Task: estimate the LDA result for a substitutional As impurity at the Se site in Ga2SeTe2 (space group Cc, No. 9) (1 in 6) (remark: doubtful: it includes the strain energy of another functional's geometry).
Answer: ΔE_sub 1.53 eV

Task: estimate the r²SCAN result for a substitutional Au impurity at the Ni site in Hf4NiSi (space group I422, No. 97) (1 in 4).
Answer: ΔE_sub 0.01 eV

Q: What does r²SCAN give for Cu substituting for Zn in orthorhombic ZnSiN2 (space group Pna21) (1 in 8)?
A: The ΔE_sub is 2.25 eV.

Q: What does HSE give for a substitutional Fe impurity at the Cu site in Cu2InPd (space group P4/mmm, No. 123) (1 in 16)?
A: The ΔE_sub is 0.39 eV.

Q: What does r²SCAN give for a substitutional In impurity at the Ge site in Ge2N4Si (space group I41/amd, No. 141) (1 in 8)?
A: The ΔE_sub is 2.89 eV.

Q: What does r2SCAN+rVV10 give for a substitutional Mg impurity at the Zn site (site 3 of 3) in Pd4Sr2Zn5 (space group Fmmm, No. 69) (1 in 15)?
A: The ΔE_sub is 0.36 eV.

Q: What does HSE give for a substitutional Te impurity at the As site (site 1 of 2) in As3P2SbSc6 (space group P-1, No. 2) (1 in 9) (remark: doubtful: it includes the strain energy of another functional's geometry)?
A: The ΔE_sub is 0.45 eV.

Task: estimate the r2SCAN+SOC result for a substitutional F impurity at the B site (6-fold site) in B3Ru2 (space group P63/mmc, No. 194) (1 in 24) (remark: doubtful: it includes the strain energy of another functional's geometry).
Answer: ΔE_sub 1.83 eV